{"formula": "Ca4PbGeO8", "sg": "Cmmm", "xc": "SevenNet-l3i5 (machine-learned potential)", "formation energy per atom [eV/atom]": -2.16}
{"formula": "Zr2N2Te", "sg": "P63/mmc", "xc": "HISS", "calculated Eg [eV]": 0.00}